## CsNaWF6 in P-31c
r2SCAN+U results
volume: 20.5 Å³/atom

## Li2NpPuS4 in P2/m
DFT (r2SCAN) results
volume: 21.6 Å³/atom

## monoclinic Ag2La3Si4 in C2/m
DFT (r2SCAN) results
volume: 23.0 Å³/atom

## rhombohedral Br8Mg3Zn in R-3m
r2SCAN+rVV10 results
volume: 26.2 Å³/atom

## rhombohedral BiPm3S8Tl4 in R-3m
r2SCAN+rVV10 results
volume: 27.1 Å³/atom

## Mn3O2F4 in P42/mnm
r2SCAN+U results
volume: 11.8 Å³/atom

## orthorhombic CaMgSn5 in Cmmm
DFT (r2SCAN) results
volume: 27.9 Å³/atom

## Li8HgGa2 in R-3m
DFT (r2SCAN) results
volume: 16.2 Å³/atom

## Y2Zn in Pnma
DFT (r2SCAN) results
volume: 25.9 Å³/atom

## trigonal O6PbTiW in P-31c
DFT (r2SCAN) results
volume: 13.8 Å³/atom

## MgNi2Al in Fm-3m
DFT (r2SCAN) results
volume: 12.5 Å³/atom

## orthorhombic Cu3Pd5 in Fmmm
DFT (r2SCAN) results
volume: 13.8 Å³/atom

## tetragonal MoTa2 in I4/mmm
DFT (r2SCAN) results
volume: 17.1 Å³/atom

## tetragonal Au2GaSnSr in P4/nmm
DFT (r2SCAN) results
volume: 23.2 Å³/atom

## rhombohedral Mg2NSn in R-3m
DFT (r2SCAN) results
volume: 16.9 Å³/atom

## tetragonal Ca3MgPd4 in P4/mmm
DFT (r2SCAN) results
volume: 20.0 Å³/atom